Task: estimate the r²SCAN+rVV10 result for orthorhombic Y4ZnGa3 (Imm2, orthorhombic).
Answer: density of states within about 0.2 eV of the Fermi level 0.762 states/eV per atom

Task: estimate the HISS result for the (101) surface of Zr6C2N (P42/mnm) (9.5 Å film).
Answer: work function 3.17 eV

Task: estimate the HSE06 hybrid DFT result for tetragonal Fe3Pd2 (P4/mmm, tetragonal).
Answer: density of states within about 0.4 eV of the Fermi level 0.406 states/eV per atom, spin polarisation near the Fermi level -52.48 % and largest spin moment on one atom 3.503 μB

Q: What does HSE06 hybrid DFT give for monoclinic ZrAg5 (C2/m, monoclinic)?
A: The theoretical band gap is 0.00 eV.

Q: What does rVV10 give for a substitutional P impurity at the S site in trigonal Ge6SSeTe4 (P3m1, trigonal) (1 in 4)?
A: The substitution energy is 1.33 eV.

Task: estimate the HSE06 hybrid DFT result for the tetragonal ordered Ba0.5Sr1.5Zn(110) surface (P4mm, tetragonal) (8.3 Å film).
Answer: theoretical band gap 0.00 eV

Task: estimate the DFT (PBEsol) result for a neutral Ag vacancy defect in a sheet of AgBSe2 (32-atom cell, from the pure elements).
Answer: formation energy 0.86 eV

Task: estimate the DFT (PBEsol) result for rhombohedral Cd3Zn2SSe4 (R3m, rhombohedral).
Answer: volume 25.1 Å³ per atom